DFT results

DFT (r2SCAN) predicts that a (110)-oriented Mn<sub>4</sub>Fe<sub>3</sub>Al surface (space group P4mm, No. 99) has a surface energy σ of 1.81 J m-2.

DFT (r2SCAN) gives Ca<sub>4</sub>SiP<sub>4</sub> (space group P-43n, No. 218) a K<sub>0</sub> of 61 GPa.

DFT (r2SCAN) gives SmCoGe<sub>2</sub> (space group Cmcm, No. 63) (remark: 4f moments left out) a magnetization M of 0.00 μB/atom.

r2SCAN+rVV10 gives La3MgBi5 (space group P63/mcm) a ΔH<sub>f</sub> of -0.90 eV per atom.